Calculations on rhombohedral perovskite praseodymium aluminate with DFT-LDA yield an elastic constant C33 of 432 GPa, an elastic constant C44 of 134 GPa and an elastic constant C66 of 105 GPa.